Computed values

* La2NiN3 (space group Immm): DFT (r2SCAN) calculated energy band gap 0.0 eV
* monoclinic Fe₄Ni₂Pt (space group No. 10): DFT (r2SCAN) calculated energy band gap 0.0 eV